A Mg–Ta defect pair (Mg<sub>Hf</sub>–Ta<sub>Hf</sub>) in m-HfO<sub>2</sub> (charge -2, spin 1/2, about C1 symmetry, nucleus: O with 3 Hf at 2.11 to 2.26 Å and 1 Ta at 2.21 Å, 2.21 Å from the atom with the most spin) was studied in PBEsol on HSE06 geometries, where its a<sub>iso</sub>(¹⁷O) equals 1.20 MHz, its anisotropic ¹⁷O hyperfine coupling constant b (A∥ = a + 2b) equals -3.91 MHz and its spin-up minus spin-down electron count in the atom's Voronoi cell equals 0.044 electrons.